Calculated properties

At the r2SCAN on HSE06 geometries level, C on the O site neighboring Ti on the Hf site in ferroelectric orthorhombic HfO$_{2}$ (charge -1, spin 1/2, on the O site with 3 Hf at a mean 2.10 Å, about C1 symmetry, nucleus: O with 4 Hf at 2.13 to 2.25 Å, 2.86 Å from the atom with the most spin) (remark: this charge is never the stable one; the electron may be partly the host's own) shows a nuclear quadrupole coupling constant of ¹⁷O of -1.25 MHz and a Voronoi spin population of the atom of 0.023 electrons.
According to PBEsol, ScN (Fm$\bar{3}$m) has a unit-cell parameter a of 4.467 Å. In experiments on ScN (Fm-3m), a = 4.496 Å (NaCl type, 298 K).
According to r2SCAN+rVV10//rev-vdW-DF2, the reaction Mo((CH3)3CN)(N(CH3)2)* → Mo((CH3)3CN)* + N(CH3)2* on Mo/Si-terminated tetragonal MoSi2(110) (remark: the same calculation in rev-vdW-DF2 missed its lab check) has an activation energy (E$_{a}$) relative to the adsorbed reactant state of 1.62 eV.
According to r2SCAN+rVV10//rev-vdW-DF2, dissociation of adsorbed C$_{2}$H$_{4}$ into 2 adsorbed CH$_{2}$ on Rh(100) (remark: the same calculation in rev-vdW-DF2 missed its lab check) has an activation energy (E$_{a}$) relative to the adsorbed reactant state of 1.15 eV and a saddle-point energy with respect to the gaseous reactant of -0.51 eV.
At the PBEsol on rescaled r2SCAN geometries level, P trapped at a vacancy of Ti in TiC (Fm-3m) (P next to 4 C, host C displaced off the lattice sites, including the vacancy's formation, P taken from PH3 with release of H2, removed Ti referred to the pure element) (remark: not checked against measurements) shows an E$_{sol}$ (no ZPE) of 4.58 eV and an energy of dissolution (r2SCAN ZPVE included) of 4.44 eV.
At the rev-vdW-DF2//r2SCAN+rVV10 level, Si$_{0.5}$Ge$_{0.5}$(100)-p(2×2) buckled dimers + 13.1 O/nm² (adsorbed on the bare surface) (1.23 nm² surface cell) (remark: a rebuilt layer, which a real surface needn't reach; one random arrangement of the alloy; r2SCAN+rVV10 missed its lab check on level shifts) shows a shift of the vacuum level from the unmodified surface, relative to the potential deep in the slab of -0.46 eV.
According to r2SCAN, interstitially incorporated Be in amorphous Ti$_{38}$B$_{25}$N$_{37}$ (optimized from starting points in the largest free-volume pockets, avg. over sites) (remark: not checked against measurements; a learned potential made the glass) has a solution energy referenced to bulk Be of -0.26 eV.
At the HSE06 on r2SCAN geometries level, a Ga atom (bonded to 4 O at 1.81 to 1.87 Å) (the highest in coupling of 3 such) in amorphous Ga-Zn-O with Ga:Zn = 5:1 (defect-free, melt-quenched sample 5) (remark: such values missed their lab check; a learned potential made the glass) shows a ⁷¹Ga quadrupolar coupling constant C_Q of 12.9 MHz.
According to r2SCAN+rVV10, wurtzite Al$_{0.67}$Sc$_{0.33}$N alloyed with Ca and Ti at 4.17% and 4.17% of the cation sites, respectively (stress-free, single Al$_{28}$Sc$_{16}$Ti$_{2}$Ca$_{2}$N$_{48}$ special quasirandom structure, lowest-barrier path found without constraints for polarization reversal in 48 formula units) has a volume per cation at the transition state of 22.46 Å³, a (c/a)_TS of 1.242 and a calculated energy band gap (at the transition state) of 1.39 eV.
According to CCSD(T)//ωB97X-D3(BJ), the gas-phase ligand-exchange reaction WO$_{2}$Cl$_{2}$ + BBr$_{3}$ → WO$_{2}$BrCl + BBr$_{2}$Cl (remark: not checked against measurements) has a molar reaction enthalpy Δ$_{r}$H at T = 298 K of -13.2 kJ/mol.
At the HSE06+D3(BJ)//r2SCAN+rVV10 level, Ag_4 on a bare (110)-oriented rutile TiO$_{2}$ substrate (lowest-lying isomer found, unreacted with the support) (remark: the same calculation in r2SCAN+rVV10 missed its lab check; the program warned about an electronic state; depends on the slab's thickness) shows an energy released per atom when isolated adatoms aggregate into the cluster (positive if exothermic) of 1.03 eV, a cohesive energy per atom of the adsorbed cluster, including its bonding to the surface, vs. free atoms (positive = bound) of 1.73 eV and an E_2 + E_2 − E$_{N}$ (adsorbed clusters, N the total number of atoms) of 0.10 eV.
At the rev-vdW-DF2 level, adsorbed CO on ZrSi$_{2}$(021) (axes c < a < b) with Si termination (remark: this method missed its lab check) shows an E$_{ads}$ (negative if bound) of -1.13 eV and an E$_{form}$ (ref. CH$_{4}$(g), H$_{2}$O(g), H$_{2}$(g)) of 1.62 eV.
According to r2SCAN+rVV10, the band of the antisymmetric deformation of CH3 bonded to N (11 modes per cell) at the reacting site after the step Mg-O-H* + Hf(NMe2)4 → Mg-O-Hf(NMe2)3* + HNMe2 (earlier: MgCp2 binds at O-H and loses Cp as CpH, then H2O replaces the grafted group's Cp with OH, releasing CpH) on hydroxylated (101) face of α-cristobalite SiO$_{2}$ with 4.9 OH nm⁻² present as single silanols (cell area 1.6 nm²) (remark: such values missed their lab check in r2SCAN+rVV10; the product may have lower forms) has a harmonic freq. (intensity-weighted avg.) of 1483 cm^-1 and a harmonic frequency of the deuterated isotopologue (D replacing H) of 1066 cm^-1.
At the r2SCAN+rVV10 level, one Ne atom in non-crystalline Zr$_{2}$Al$_{2}$O$_{7}$ (at one cell's bottleneck, in a ring of 3 Al, 2 Zr and 5 O atoms, centred 1.2 Å from the nearest atom of the undisturbed glass, closest contact Ne to O 2.11 Å, at the transition state) (remark: a learned potential made the glass; bonds of the glass change; counted from a lower form of the glass) shows a highest harmonic vibrational wavenumber of the guest in the rigid glass of 480 cm^-1 and a rigid-host harmonic frequency ω of guest mode 2 (in descending order of frequency) of 300 cm^-1.
At the CCSD(T)//ωB97X-D3(BJ) level, the gas-phase protolysis YCl3 + (CH3)3CNH2 → Y((CH3)3CNH)Cl2 + HCl (remark: the same calculation in ωB97M-V missed its lab check on transition metals' reaction enthalpies) shows a molar reaction enthalpy Δ$_{r}$H at T = 298 K of 100.8 kJ/mol.
According to r2SCAN+rVV10//rev-vdW-DF2, Al(CH$_{3}$CH(CH$_{2}$)CH$_{3}$)Cl* on Al/Ru-terminated RuAl(110) (remark: the same calculation in rev-vdW-DF2 missed its lab check; the slab's lower magnetic state isn't used) has a formation energy w.r.t. Al(s) + CH$_{4}$(g) + HCl(g) + H$_{2}$(g) of -0.58 eV.